Ga4GeSb2Te [#82] | r2SCAN+rVV10 | rigidity modulus: 34 GPa | Young modulus: 85 GPa